At the MACE-MPA-0 (machine-learned potential) level, FeNi₅W₂ [I4/mmm, tetragonal] (remark: doubtful: the cell and its end members may not have kept one structure) shows a mixing enthalpy with respect to Pm-3m Fe₃W and Pm-3m Ni₃W of -40.33 meV atom⁻¹.